Calculated properties

Formula	System	Theory	Remark	Result
Ti_4 on clean TiN(100)	lowest form found, unreacted with the surface	RPBE	the same calculation in r2SCAN+rVV10 missed its lab check	binding energy per atom against isolated adatoms (positive if bound) 1.30 eV; energy to detach one atom as an isolated adatom 2.40 eV; energy per atom relative to the bulk metal 1.05 eV; binding energy per atom against free atoms (positive if bound) 3.76 eV; energy to split into adsorbed clusters of 2 and 2 atoms 2.32 eV
Mo_4 on Si(111):CH3, one CH3 per outermost Si atom	lowest form found, unreacted with the surface	rev-vdW-DF2	the same calculation in r2SCAN+rVV10 missed its lab check; an atom lies within the surface; includes the cost of raising sunken adatoms to the surface; rests on an intact structure that is metastable against reacting with the surface	binding energy per atom against isolated adatoms (positive if bound) 0.57 eV; energy to detach one atom as an isolated adatom 2.18 eV